## Ag5CuSc4 (Cmmm)
DFT-PBEsol results
electronic DOS in a window of about ±0.4 eV centered on the Fermi energy: 0.689 states/eV per atom
polycrystalline shear modulus in the Voigt-Reuss-Hill approximation: 28.36 GPa
Young's modulus (Voigt–Reuss–Hill average): 77.67 GPa
highest Γ-point phonon frequency of the simulation cell: 234.0 cm^-1
mixing enthalpy with respect to I4/mmm Sc2Ag3 and I4/mmm Sc2Cu3: 14.99 meV atom⁻¹
Hill-averaged Poisson ratio: 0.369

## AlMg3Ba2 (R-3m), neutral Mg_{Ba}, 24-atom supercell, elemental reference states
PET-OMAD-S (machine-learned potential) results
energy of formation: 0.69 eV

## WNbS4 (Cm), two-dimensional (2D) nanosheet, 1-layer
rev-vdW-DF2 results
electronic DOS in a window of about ±0.2 eV centered on the Fermi energy: 0.485 states/eV per atom

## GeAs2Te4 (R-3m)
r²SCAN+rVV10 results
calculated width of the largest electronic gap close to E_F: 0.255 eV
calculated HOMO-LUMO gap: 0.255 eV

## AgTi2 (I4/mmm), Re_{Ti}, site fraction 1/18
MS1 results
remark: doubtful: it includes the strain energy of another functional's geometry
substitution energy E_sub: 1.16 eV

## Pt2BiSbSe2 (Pm)
BEEF-vdW results
calculated bandgap energy: 0.00 eV

## KIrF6 (R-3m), (11-20) surface, 11.4 Å film
r²SCAN+rVV10 results
total magnetic moment per atom: 0.25 μB/atom

## ZnAgHf (P-62m)
BEEF-vdW results
electronic DOS in a window of about ±0.2 eV centered on the Fermi energy: 0.492 states/eV per atom

## hexagonal plutonium sesquioxide(10-11) surface, 8.5 Å thick layer
vdW-DF2 results
total magnetic moment per atom: 1.97 μB/atom

## Pt6Cu2Zn (Fmmm)
hybrid DFT (HSE06) results
volume: 14.3 Å^3/atom

## HfZrPtSe6 (P3m1), neutral Pt-on-Hf antisite, 36-atom cell
r²SCANh+SOC results
calculated width of the largest electronic gap close to E_F: 0.602 eV
calculated HOMO-LUMO gap: 0.602 eV

## HfV2Ag2 (Cmcm)
MACE-MPA-0 (machine-learned potential) results
polycrystalline shear modulus in the Voigt-Reuss-Hill approximation: 26.78 GPa
Young's modulus (Voigt–Reuss–Hill average): 73.44 GPa
highest Γ-point phonon frequency of the simulation cell: 218.4 cm^-1
Hill-averaged Poisson ratio: 0.371
aggregate compressional wave velocity V_P: 3.668 km/s
v_t (polycrystal): 1.659 km/s